We ran DFT (PBEsol) on F6IRb in R-3m and found that its volume per atom is 19 Å^3/atom.
When Mo2VReS8 in Imm2 is calculated with PET-OMat-S+D3(BJ) (machine-learned potential), the polycrystalline shear modulus in the Voigt-Reuss-Hill approximation is 37.92 GPa, the E_VRH is 92.81 GPa and the ν_VRH is 0.224.
We ran SOGGA on NiPt6Ru in P4/mmm (lattice fixed to that of RuIr6Ni) (remark: doubtful) and found that its highest spin magnetic moment among all atomic sites is 0.339 μ_B.
When MnNi7 in P-6m2 is calculated with HSE06 hybrid DFT, the net magnetic moment μ is 1.2 Bohr magnetons per atom.